| crystal | space group | system | functional | electron work function [eV] |
|---|---|---|---|---|
| Ti-Ir compound Ti₄Ir₃ | - | (101̄0)-cut slab, about 13 Å thick, with niobium in place of the outermost titanium | HISS | 3.79 |
| rhombohedral Zr-Ru-In compound Zr₆RuIn(101̄0) surface | R3̄ | film thickness 9.3 Å | GAM | 3.51 |